First-principles data

formula, space group, system, theory, "ω_max(Γ) (r2SCAN, no LO-TO splitting) [cm-1]", maximum phonon frequency (r2SCAN) [cm-1]
Fe₇InS₃₂Sc₁₅Sr, R3m, element: Sr, "r2SCAN, harmonic", 382, 404